First-principles data

compound  symmetry  system  theory  remark  result
TaHfW4  C2/m  -  WC  -  density of states within about 0.2 eV of the Fermi level 0.595 states/eV per atom
ZrIr$_{2}$Au  P4/mmm  uniaxial strain ε = +2% along [001]  r2SCAN  -  density of states within about 0.2 eV of the Fermi level 0.766 states/eV per atom; mean Fermi velocity 3.326 10⁵ m/s; energy relative to the unstrained cell 4.804 meV/atom; uniaxial stress, positive in tension 4.561 GPa
HfFeRhTl  F-43m  -  LDA  -  density of states within about 0.2 eV of the Fermi level 0.279 states/eV per atom; mean Fermi velocity 2.914 10⁵ m/s
anti-CdI2-type dititanium monoxide  -  -  LDA  -  density of states within about 0.2 eV of the Fermi level 0.358 states/eV per atom; mean Fermi velocity 3.839 10⁵ m/s
TiTaIrNi$_{5}$  Pmm2  -1.5% biaxial strain in (010), no Poisson relaxation  HSE06  doubtful  density of states within about 0.2 eV of the Fermi level 0.213 states/eV per atom
V4HfSiN2  P-6m2  -  r²SCAN+rVV10  -  density of states within about 0.2 eV of the Fermi level 0.758 states/eV per atom
In$_{4}$AlN$_{4}$As  I-4m2  -  TPSS  -  density of states within about 0.2 eV of the Fermi level 0.137 states/eV per atom
LaCuAl  P-6m2  on the lattice of LaPdAl  rSCAN  -  density of states within about 0.2 eV of the Fermi level 1.066 states/eV per atom; mean Fermi velocity 3.095 10⁵ m/s
CaAuAl$_{4}$Ge$_{2}$  R-3m  -  OFR2  -  density of states within about 0.2 eV of the Fermi level 0.167 states/eV per atom
Ba$_{2}$Zr$_{2}$N$_{5}$  P4/mmm  -  SG4  -  density of states within about 0.2 eV of the Fermi level 0.668 states/eV per atom
ZrIr6Al  P4/mmm  +2% uniaxial strain along [001]  r²SCAN+SOC  -  density of states within about 0.2 eV of the Fermi level 0.793 states/eV per atom; energy relative to the unstrained cell 4.043 meV/atom; uniaxial stress, positive in tension 4.279 GPa
W5Rh  P4/mmm  on the lattice of Cr5Rh  PBEsol  -  density of states within about 0.2 eV of the Fermi level 0.616 states/eV per atom; shear modulus (Hill average) 216.9 GPa; Young's modulus (Hill average) 600.2 GPa; elastic constant C11 1079 GPa; elastic constant C12 727.1 GPa; elastic constant C13 796.4 GPa
B2 VRu  Pm-3m  -  r²SCAN+SOC  -  density of states within about 0.2 eV of the Fermi level 1.536 states/eV per atom
Y3TiO  Pm-3m  on the lattice of Y3ZrO  PBEsol  -  density of states within about 0.2 eV of the Fermi level 1.313 states/eV per atom; spin polarisation near the Fermi level 8.14 %; shear modulus (Hill average) 38.45 GPa; Young's modulus (Hill average) 96.54 GPa; elastic constant C11 95.80 GPa; elastic constant C12 50.73 GPa
PbZnTe2  Amm2  -  rev-vdW-DF2  -  density of states within about 0.2 eV of the Fermi level 0.502 states/eV per atom
NbCr$_{2}$B$_{4}$  Immm  -  r²SCAN-L  -  density of states within about 0.2 eV of the Fermi level 0.692 states/eV per atom
L10 FeAu  -  -  PBEsol  -  density of states within about 0.2 eV of the Fermi level 0.936 states/eV per atom; mean Fermi velocity 3.304 10⁵ m/s; spin polarisation near the Fermi level -72.10 %; shear modulus (Hill average) 54.89 GPa; Young's modulus (Hill average) 149.1 GPa; elastic constant C11 241.0 GPa
NbW$_{4}$Co$_{5}$  P4/mmm  -  BLYP  -  density of states within about 0.2 eV of the Fermi level 1.369 states/eV per atom
C11b Cr2Al  I4/mmm  +1.5% uniaxial strain along [001]  LDA  -  density of states within about 0.2 eV of the Fermi level 0.838 states/eV per atom; mean Fermi velocity 2.826 10⁵ m/s; energy relative to the unstrained cell 2.068 meV/atom; uniaxial stress, positive in tension 3.685 GPa
YTi$_{2}$Al$_{4}$  I4/mmm  -  HSE06  -  density of states within about 0.2 eV of the Fermi level 0.610 states/eV per atom
Cd$_{4}$HgSeTe$_{4}$  I4mm  -  r2SCAN  -  density of states within about 0.2 eV of the Fermi level 0.364 states/eV per atom
Al3Y3AgCuZn  P-6  -  r2SCAN  -  density of states within about 0.2 eV of the Fermi level 0.481 states/eV per atom
Ir$_{2}$AgCu$_{4}$  R3m  -  BEEF-vdW  -  density of states within about 0.2 eV of the Fermi level 0.638 states/eV per atom
NbIr  P4/mmm  -1% uniaxial strain along [001]  MN12-L  -  density of states within about 0.2 eV of the Fermi level 0.761 states/eV per atom; mean Fermi velocity 6.532 10⁵ m/s